thermal atomic layer deposition of Al3Ti on the aluminum-terminated (110) surface of Al3Ti from Ti(CH3CH(CH3)O)4 followed by AlH(CH3)2, doses: 10 Pa for 2 s then 100 Pa for 10 s, with 5 s purges | a mean-field microkinetic model on RPBE//rev-vdW-DF2 (worse than guessing on published processes) (remark: this model missed its lab check; the model has no sink for the precursor's carbon, so any that stays limits growth; saturation is unsure, as dense layers rebuild the surface; the cycles deposit an excess of the co-reactant's metal, with solid Al4C3 favoured; the co-reactant alone keeps depositing its own metal) | net Al gain per ALD cycle at a substrate temperature of 200 °C: 11000 atoms/nm² | net Ti gain per ALD cycle at a substrate temperature of 200 °C: 0.00 atoms/nm²
thermal ALD, film: RuAl, starting surface: RuAl(100), Al-terminated, pulse sequence: Ru(CO)5, Al(CH3)3, H2, doses: 10 Pa for 2 s then 100 Pa for 10 s then 100 Pa for 10 s, with 5 s purges | a mean-field microkinetic model on rev-vdW-DF2 (worse than guessing on published processes) (remark: this model missed its lab check; growth from the precursor alone may be false; the model has no sink for the precursor's carbon, so any that stays limits growth; growth, off the film's composition, with solid C favoured; the co-reactant alone keeps depositing its own metal) | net Al gain per ALD cycle at a substrate temperature of 400 °C: 3.5 atoms/nm² | net Ru gain per ALD cycle at a substrate temperature of 400 °C: 0.28 atoms/nm²